Q: What does r2SCAN+rVV10//rev-vdW-DF2 give for the reaction IrCp(CO)2(g) + 23/2 N2O(g) → Ir(s) + 5 CO2(g) + 2 CO(g) + H2(g) + 23/2 N2(g) + 3/2 H2O(g) (remark: this method missed its lab check, putting depositions too far uphill)?
A: The ΔE_rxn (electronic) is -27.18 eV, the reaction free energy at 200 °C with each gas at 1 bar is -33.81 eV, the reaction free energy at 300 °C with each gas at 1 bar is -35.03 eV and the reaction free energy at 400 °C with each gas at 1 bar is -36.28 eV.

Q: What does r2SCAN+rVV10//rev-vdW-DF2 give for the reaction MoO2(acac)2(g) + 7/4 CO(g) → Mo(s) + 7/4 CH3CHCHC(CH3)O(g) + 3 CO2(g) (acac: acetylacetonate) (remark: this method missed its lab check, putting depositions too far uphill)?
A: The ΔE_rxn (electronic) is 0.47 eV, the reaction free energy at 200 °C with each gas at 1 bar is -1.01 eV, the reaction free energy at 300 °C with each gas at 1 bar is -1.31 eV and the reaction free energy at 400 °C with each gas at 1 bar is -1.61 eV.

Task: estimate the r2SCAN+rVV10//rev-vdW-DF2 result for the reaction RuCp2(g) + CH3CH(CH3)OH(g) → Ru(s) + 2 CpH(g) + CH3C(CH2)OH(g) (remark: this method missed its lab check, putting depositions too far uphill).
Answer: ΔE_rxn (electronic) 1.51 eV, reaction free energy at 200 °C with each gas at 1 bar 0.46 eV, reaction free energy at 300 °C with each gas at 1 bar 0.27 eV and reaction free energy at 400 °C with each gas at 1 bar 0.08 eV

Q: What does RPBE//rev-vdW-DF2 give for the reaction NiCp(NO)(g) + 2 SiH4(g) → NiSi2(s) + CpH(g) + H2(g) + NH3(g) + H2O(g) (remark: this method missed its lab check, putting depositions too far uphill)?
A: The ΔE_rxn (electronic) is -4.05 eV, the reaction free energy at 200 °C with each gas at 1 bar is -4.21 eV, the reaction free energy at 300 °C with each gas at 1 bar is -4.32 eV and the reaction free energy at 400 °C with each gas at 1 bar is -4.44 eV.